MoSiC₂ (No. 186), (101̄0) plane strained biaxially by +2%, remaining dimensions unchanged | DFT (PBEsol) | mean distance to the nearest neighbour: 1.949 Å | shortest distance from Si to its first shell of neighbours: 1.887 Å | longest distance from Si to its first shell of neighbours: 1.991 Å